Computed values

Formula, Symmetry, Case, Functional, Result
Pd3S2, R32, "(10-11) surface, 4.4 Å film", optB88-vdW, E_vac − EF 4.95 eV
CsIF, I4/mmm, "(110) surface, 12.3 Å film", HSE06, E_surf 0.05 J/m^2
trigonal Ge2Si5C, P3m1, -, r2SCAN, "near-Fermi-level density of states (DOS, window half-width ≈ 0.4 eV) 0.071 states/eV per atom"
monoclinic Sn2PtS6, C2/m, "chlorine incorporated on the sulfur sublattice (next to 1 Pt and 2 Sn), on 1 of 18 sublattice sites", rev-vdW-DF2, substitution energy 0.15 eV